## amorphous InGaZnO4 of low density (5.24 g/cm³), O atom (bonded to 3 In and 1 Ga at 1.91 to 2.23 Å), defect-free, quenched sample 8
LAK on r2SCAN geometries results
remark: such values missed their lab check; a learned potential made the glass
¹⁷O C_Q: -1.73 MHz